Simulation summary

According to hybrid DFT (HSE06), monoclinic Ag2PtNiO4 (P2/m) (+3% uniaxial strain along [010], other dimensions held) (remark: without LO-TO splitting) has a top optical phonon of 726 cm⁻¹.

At the DFT (PBEsol) level, rhombohedral BiSnCuTe (R3m) (remark: without LO-TO splitting) shows a top optical phonon of 181 cm⁻¹.

According to PET-OMAD-S (machine-learned potential), L12 CuAu3 (remark: without LO-TO splitting) has a top optical phonon of 163 cm⁻¹.

At the PET-OMat-S (machine-learned potential) level, cubic Pd3Pt (Pm-3m) (on the lattice of PtNi3) (remark: without LO-TO splitting) shows a top optical phonon of 350 cm⁻¹.

At the DFT (PBEsol) level, tetragonal Zr2Si2TeSe (P4mm) (-2% biaxial strain in the (110) plane) (remark: without LO-TO splitting) shows a top optical phonon of 350 cm⁻¹.

At the HSE06+D3(BJ) level, rhombohedral ZrSHCl (R3m) (-1.2% uniaxial strain along [1-100]) (remark: without LO-TO splitting) shows a top optical phonon of 1468 cm⁻¹.

According to DFT (PBEsol), rhombohedral AlB6N4P3 (R3m) (+3% biaxial strain in the (0001) plane) (remark: without LO-TO splitting) has a top optical phonon of 1133 cm⁻¹.

According to DFT (PBEsol), tetragonal AgRbTe (P4/nmm) (remark: without LO-TO splitting) has a top optical phonon of 116 cm⁻¹.